DFT results

DFT-PBEsol gives polar o-Hf₀.₅Zr₀.₅O₂ with 6.25% of the cations replaced by Y and 1.56% of the O sites left vacant as compensation ((111) film, 0% biaxial strain, one Hf₁₅Zr₁₅Y₂O₆₃ SQS) (remark: not checked against measurements) a lattice constant a of 5.247 Å, a lattice constant b of 5.052 Å and a lattice constant c of 5.091 Å.

hybrid DFT (HSE06) gives Rh in an interstitial position in β-Si₃N₄ (μ_tot(q = -1) = 0 μB, μ_tot(q = -2) = 1 μB) (remark: one charge is never the lowest (negative U); such values missed their lab check) a relaxation energy (charge -1, from the geometry of charge -2) of 1.00 eV, a Huang Rhys factor (charge -1, from the geometry of charge -2) of 24, an effective phonon energy (charge -1, along the -1/-2 configuration coordinate) of 36 meV, an effective phonon energy (charge -2, along the -1/-2 configuration coordinate) of 39 meV and an emission width at 0 K (hole capture at charge -2) of 0.54 eV.

r²SCAN+rVV10 with PBEsol's Born charges and ε∞ predicts that rutile-structured TiO₂ with 2 aluminum substituted for titanium and 1 missing oxygen atom per 16 formula units (lowest arrangement found, (101) film strained 50% of the way to the lattice of SnO2, space group P1, the ideal rutile cell's axes, single domain at 0 K and fixed strain) (remark: this method missed its lab check; the rutile cell can't hold a distortion that may lower it; for one orientation of the dopants; seems to include a switch that may be irreversible; the cell is polar, so this may be a frozen ferroelectric's response; r2SCAN+rVV10 missed a lab check of how strain shifts anatase's soft mode; undoped rutile TiO2 comes out much too soft) has a polarization induced by 1 MV/cm (normal to the film, in the softer sense) of 27.61 μC/cm² and an energy density stored at 1 MV/cm (normal to the film, in the softer sense) of 6.10 J/cm³.

RPBE predicts that ScGe₂ (Cmcm, orthorhombic) (remark: not checked against measurements) has a ballistic conductance per area (across the (001) plane) of 0.695 ×10¹⁵ S/m², a ballistic conductance per area (across the (100) plane) of 0.573 ×10¹⁵ S/m², a ballistic conductance per area (across the (010) plane) of 0.460 ×10¹⁵ S/m², a ballistic conductance per area (across the (110) plane) of 0.568 ×10¹⁵ S/m², a ballistic conductance per area (across the (101) plane) of 0.616 ×10¹⁵ S/m² and a ballistic conductance per area (across the (011) plane) of 0.692 ×10¹⁵ S/m².

RPBE ΔSCF on r²SCAN+rVV10 geometries predicts that a C atom (in CH3; bonded to 3 H, and to 3 Mo of the surface) of the adsorbed product of the step InMe3 → InMe2* + Me* on bare (110)-oriented molybdenum surface (coverage 0.89 × 10¹⁴ cm⁻²) (remark: not checked against measurements; the product may have lower forms) has a core-level C 1s binding-energy shift (relative to C bonded to 3 H and In in gaseous InMe3, after adding the adsorbate-free surface's work function) of -0.64 eV.

r²SCAN ΔSCF on r²SCAN+rVV10 geometries predicts that a B atom (bonded to 3 H, and to O of the surface) of intact adsorbed BH3 on amorphous Al2O3 with 7.2 OH per nm² (coverage 0.90 per nm²) (remark: not checked against measurements; one small patch, and a learned potential made the glass; the surface is metastable, as it has a lower form; a bond of the surface opens) has a core-level B 1s binding-energy shift (relative to B bonded to 3 H in gaseous BH3) of -3.95 eV, an initial-state part of the B 1s shift (relative to B bonded to 3 H in gaseous BH3) of -1.55 eV and a final-state (screening) part of the B 1s shift (relative to B bonded to 3 H in gaseous BH3) of -2.40 eV.

DFT (LDA) predicts that the anatase polymorph of TiO₂ ((001) film strained 50% of the way to the lattice of LaNiO3, space group I41/amd, the ideal anatase cell's axes a ≤ b, single domain at 0 K and fixed strain) (remark: the same calculation in r2SCAN+rVV10 missed its lab check) has a permittivity between fields of ±1 MV/cm (normal to the film) of 27.3, a polarization induced by 1 MV/cm (normal to the film) of 2.33 μC/cm² and an energy density stored at 1 MV/cm (normal to the film) of 1.16 J/cm³.

PBEsol on rescaled r²SCAN geometries gives a substrate-free layer, 1.17 nm thick, parallel to the (101̄0) plane of Ru (P6₃/mmc, hexagonal) (10 atomic layers thick, both surfaces Ru-terminated and cut 0.78 Å above the subsurface layer, ordered N overlayer of 8.7 atoms nm⁻² on top, T = 300 K, current in the [0001] direction) (remark: not checked against measurements; functionals differ widely on its moments) a ballistic conductance per width (Fermi level shifted by -0.2 eV) of 10.9 G₀/nm, a ballistic conductance per width (Fermi level shifted by -0.1 eV) of 11.8 G₀/nm, a ballistic conductance per width (Fermi level shifted by +0.1 eV) of 14.1 G₀/nm and a ballistic conductance per width (Fermi level shifted by +0.2 eV) of 13.9 G₀/nm.